First-principles data

With DFT (r2SCAN), we obtain for K2TaO3F (I4mm) an effective mass of electrons in the (001) plane of 0.32 m_0.
Calculations on InNb(PO4)2 (C2/m) with DFT (r2SCAN) yield an energy above the hull (EAH) of 78 meV atom⁻¹, a cohesive energy per atom of 5.55 eV per atom and a density of 3.50 g/cm³.
Calculations on Sc4MgPdAl2 (R-3m) with DFT (r2SCAN) yield an elastic constant C11 of 152 GPa, an elastic constant C12 of 51.9 GPa, an elastic constant C13 of 34.3 GPa, an elastic constant C33 of 177 GPa, an elastic constant C44 of 35.3 GPa and an elastic constant C14 of -15.7 GPa.
With DFT (r2SCAN), we obtain for La3Rh (Pnma) an elastic constant C44 of 9.7 GPa, an elastic constant C55 of 14.9 GPa and an elastic constant C66 of 15.5 GPa.
Calculations on Nb3AuC (Cmcm) with DFT (r2SCAN) yield an interband imaginary permittivity ε″ at 3 eV of 16 and an interband imaginary permittivity ε″ at 5 eV of 11.
Calculations on Tl3AgTe2Se6 (C2/m) with hybrid DFT (HSE06) yield a computed direct band gap of 0.10 eV and a computed band gap with SOC of 0.00 eV.
With DFT (r2SCAN), we obtain for Y2Pt5B (Cm) an electric field gradient Vzz at B of 0.94 ×10²¹ V/m², a boron electric field gradient (EFG) asymmetry parameter of 0.13, a magnitude of CQ(B) of 0.918 MHz and a position of the highest-frequency peak in the boron NQR spectrum of 0.460 MHz.
Calculations on Co3B (Pnma) with DFT (r2SCAN) yield a density of 8.43 g/cm³. In experiments on Co3B (Pnma), the density is 8.13 g/cm³ (orthorhombic, theoretical density).
Calculations on Ti3Zn2Al4 (C2/m) with DFT (r2SCAN) yield a number of electrons in occupied 3d states per Ti atom of 3.1, an occupied Ti 3d band center relative to the Fermi level of -1.67 eV, a number of electrons in occupied 3d states per Zn atom of 9.9, an occupied Zn 3d band center relative to the Fermi level of -7.92 eV, a number of electrons in occupied 3p states per Al atom of 2.7 and an occupied Al 3p band center relative to the Fermi level of -3.53 eV.
Calculations on KTlSiSe3 (C2/m) with r2SCAN+rVV10 yield an electric field gradient Vzz at Si of -2.23 ×10²¹ V/m² and a silicon electric field gradient (EFG) asymmetry parameter of 0.89.
Calculations on Ta4AlP (P4/mcc) with DFT (r2SCAN) yield a K0 of 210 GPa.
With DFT (r2SCAN), we obtain for MgAuIn (P-62m) a magnitude of CQ(In) of 185 MHz and a position of the highest-frequency peak in the indium NQR spectrum of 30.7 MHz.